Crystal; Case; Method; Remark; Apparent reaction barrier measured from the isolated neutral site and gaseous HF [eV]
a regular Hf-O bond near the interface of amorphous HfO2 on amorphous In2O3; 2.0 Å into the amorphous HfO2 from interface 1, total charge 0, reaction: among the atoms of Hf-O + HF, a step that breaks In-O, In-O, In-O, In-O, In-O, Hf-O, Hf-O, Hf-F, Hf-O, Hf-O and Hf-F and forms In-O, In-O, In-O, In-O, Hf-O, Hf-O, Hf-F, Hf-F, Hf-O and Hf-O; HSE06 hybrid DFT; "one path at one site in one model; a more direct path may be much lower; may include a change elsewhere in the stack; not checked against measurements"; 0.56
a regular Al-O bond near the interface of Al2O3 on Al0.25Ga0.75N(0001); 1.6 Å into the amorphous Al2O3 from interface 1, the Ga face, (0001), of Al0.25Ga0.75N against Al2O3, total charge 0, reaction: among the atoms of Al-O + HF, a step that breaks O-Al, Al-F, O-H and Al-F and forms O-H, O-Al, Al-F and Al-F; HSE06 hybrid DFT; "one path at one site in one model; a more direct path may be much lower; not checked against measurements"; 1.60
ordinary Al–O bond in the vicinity of the interface of amorphous Al2O3 on amorphous In3GaZn2O8; 0.0 Å into the amorphous Al2O3 from interface 1, total charge 0, reaction: among the atoms of Al-O + HF, a step that breaks Zn-O, Zn-O, O-H, O-Al and Al-O and forms Ga-O, Zn-O, Zn-O, Zn-O, O-H and Al-O; r2SCAN+rVV10; "one path at one site in one model; a more direct path may be much lower; may include a change elsewhere in the stack; not checked against measurements"; 0.10
regular Ge-Ge bond near the nitrided GeO2/Ge(001) interface; 1.1 Å into the Ge from interface 2, total charge 0, reaction: among the atoms of Ge-Ge + HF, a step that breaks Ge-Ge and F-H and forms Ge-H, Ge-H and Ge-F; r2SCAN+rVV10; "one path at one site in one model; a more direct path may be much lower; not checked against measurements"; 1.50
a regular Si-N bond near the interface of nitrided SiO2 on Si(001); 1.5 Å into the amorphous SiO2 from interface 1, total charge 0, reaction: Si-N + HF → Si-F + H-N; HISS; "one path at one site in one model; may include a change elsewhere in the stack; more than one step, with one saddle converged; not checked against measurements"; 1.09